Computed values

Within RPBE ΔSCF on r²SCAN+rVV10 geometries, a surface Ru atom (bonded to H and 9 Ru, and to Ru of the adsorbate; level with the adsorbate-free surface's top heavy atom) beside reacted Ru(EtCp)2 (rearranged) on adsorbate-free Ru(0001) (adsorbed at an areal density of 0.99/nm²) (remark: its lab check passed, but had no case like this; other products may be lower) is found to have a Ru 3d5/2 BE (vs. E$_{F}$, one-point calibration to experiment) of 279.73 eV and a Ru 3d5/2 BE shift from the substrate signal of -0.27 eV. The Vac$_\text{In}$–H$_\text{i}$ center in monoclinic InGaZnO$_{4}$ (IGZO) in P2/m, No. 10 (cation-ordered structure, In site coordinated by 6 O, average distance 2.19 Å, total magnetic moment 2 μB for q = +2 and 1 μB for q = +1) was studied in HISS (remark: the same atoms are lower as another defect), where its mass-weighted displacement ΔQ between charge states +2 and +1 equals 8.67 amu^½ Å and its largest atom displacement on changing charge state, +2/+1 equals 1.41 angstrom. Within DFT (r2SCAN), P21/c Hf$_{0.5}$Zr$_{0.5}$O$_{2}$ with 6.25% of the cations replaced by Ca and 12.5% by Ta (σ = 0, single SQS configuration, Hf$_{13}$Zr$_{13}$Ta$_{4}$Ca$_{2}$O$_{64}$) (remark: not checked against measurements) is found to have a shortest pseudocubic lattice parameter of 5.132 angstrom, an intermediate edge length of the pseudocubic cell of 5.201 angstrom and a longest cell edge in the pseudocubic setting of 5.306 angstrom. Within DFT-PBEsol, a free-standing (0001) nanofilm (thickness 0.79 nm) of hexagonal Co (cobalt) in P6$_{3}$/mmc, No. 194 (4 atomic planes, ordered array of 9.6 F adatoms per nm² on the upper surface, at 300 K, current flow in the [11$\bar{2}$0] direction) (remark: not checked against measurements; a lower magnetic state may have been missed) is found to have a ballistic conductance per unit width at E − E$_{F}$ = -0.2 eV of 9.03 G₀/nm, a ballistic conductance per unit width at E − E$_{F}$ = -0.1 eV of 8.78 G₀/nm, a ballistic conductance per unit width at E − E$_{F}$ = +0.1 eV of 9.96 G₀/nm and a ballistic conductance per unit width at E − E$_{F}$ = +0.2 eV of 10.3 G₀/nm. polar orthorhombic (Pca21) ZrO2 ((101) film at -2% biaxial strain, uniform polarization reversal with oxygen crossing the cation planes, through Pbcm) was studied in DFT (r2SCAN) (remark: the same calculation in r2SCAN+rVV10 missed its lab check; real films switch at far lower fields), where its intrinsic E$_{c}$ from the steepest slope of the path (forward) equals 13.0 MV/cm and its intrinsic E$_{c}$ from the steepest slope of the path (backward) equals 13.0 MV/cm. F on O's site next to Ti on Hf's site in HfO2 in Pca21 (charge +2, spin 1/2, on the O site with 3 Hf at a mean 2.10 Å, about C1 symmetry, nucleus: Hf with 7 O at 2.02 to 2.33 Å, 2.33 Å from the atom with the most spin) was studied in r²SCAN on HSE06 geometries (remark: hardly checked against measurements for such a metal; the electron may be partly the host's own; the isotropic part lacks core polarization), where its isotropic hyperfine coupling constant of ¹⁷⁷Hf equals -7.49 MHz and its ¹⁷⁷Hf anisotropic hyperfine parameter b (A∥ = a + 2b) equals 0.36 MHz. Within rev-vdW-DF2, the reaction SiH3Cl* → SiH2Cl* + H* on Si-terminated PtSi(011) (axes b < a < c) precovered with 3.8 CH2CHCH2 per nm² (1.58 nm² of surface per periodic cell) (remark: not checked against measurements) is found to have a ΔE$_{rxn}$ (species adsorbed separately) of -0.55 eV. Within hybrid DFT (HSE06), interstitial Si in cubic Sc2O3 in Ia-3 (remark: a lower state may be missing; a charge may not be stable; the host's gap may be too narrow; this method missed its lab check) is found to have a charge-state transition level (+/2+) referenced to the VBM of 4.56 eV, a charge-state transition level (+/2+) under the CBM of 1.15 eV, a charge-state transition level (0/+) referenced to the VBM of 4.57 eV and a charge-state transition level (0/+) under the CBM of 1.15 eV. The band of the bend of OH bonded to two La (mixed with the bend of OH bonded to three La; one mode per cell) at the reacting site after the step O-H* + MoO2Cl2 → O-MoO2Cl* + HCl on hydroxylated (0001) face of La$_{2}$O$_{3}$ in the hexagonal phase with an areal density of 10.0 OH per nm² (cell covering 1.2 square nanometres) was studied in DFT-PBEsol (remark: not checked against measurements; one of several forms of this termination; the product may have lower forms; less sure, as it couples to atoms that were held), where its infrared intensity I$_{⊥}$ (per cell, field perpendicular to the surface plane) equals 0.1 km/mol. A surface Si atom (bonded to 3 Si, and to N of the adsorbate; 2.7 Å below the adsorbate-free surface's top heavy atom; one of 2 alike) beside reacted NF3 (split into N (on Si) and 3 × F (on Si)) on (2×1)-reconstructed Si(100) surface with each dimer atom capped by one F (adsorbed at an areal density of 0.85/nm²) was studied in r²SCAN+rVV10 (remark: other products may be lower), where its d$_{min}$(Si–Si) equals 2.36 angstrom, its upper end of the Si–Si bond-length range equals 2.44 angstrom and its Si–N(ads) bond length equals 1.81 angstrom. Within RPBE//r²SCAN+rVV10, the reaction HBr(g) → Br(surface) + 1/2 H2(g) on clean GaAs(110) surface after uptake of 5.9 Br atoms/nm² (simulation cell with a 1.35 nm² cross-section parallel to the surface) (remark: r2SCAN+rVV10 missed its lab check on metals; a rebuilt layer, which a real surface needn't reach) is found to have a coverage-averaged reaction energy, 0 → this coverage of -0.73 eV. InGaZnO4 (R3m) with La on 11.1% of the Zn sites (1.4×10²¹ cm⁻³) (crystal with Ga and Zn in separate layers, periodic array of neutral dopants, at the undoped r2SCAN lattice, no spin-orbit coupling) was studied in TASK on r²SCAN geometries (remark: not checked against measurements), where its E$_{F}$ − E$_{C}$ (rigid-band approximation, undoped host at the same electron concentration) equals 1.249 eV and its rigid-band density of states at the Fermi level of the undoped host at the same electron concentration equals 2.1e+21 per eV per cm³.